HSE06 ΔSCF on r²SCAN+rVV10 geometries predicts that an N atom (bonded to 2 C, and to Si of the surface) of intact adsorbed pyridine on amorphous SiO2 with 4.1 F per nm² (coverage 0.69 per nm²) (remark: not checked against measurements; one small patch, and a learned potential made the glass; the surface is metastable, as it has a lower form) has a core-level N 1s binding-energy shift (relative to N bonded to 2 C in gaseous pyridine) of 1.65 eV.